Simulation summary

Calculations on K4ZnP2 [R-3m] with HSE06 yield a computed least direct gap of 1.70 eV.

With r2SCAN, we obtain for HoNi2Ge2 [I4/mmm] a volume of 15.7 Å³/atom.

With VASP (PBEsol with hybrid band edges), we obtain for WS₂ doped to 10^20.46 cm⁻³ with niobium and grown at 1100 °C with the anion chemical potential a fraction 0.92 of the way from the anion-poor to the anion-rich limit a log10 of the holes per cm³ of 20.46 and a supersaturation of -0.0807 eV.

Calculations on rhombohedral TlGaF₆ [R3̄, #148] with r2SCAN yield a magnetic moment of 0.00 μB/atom.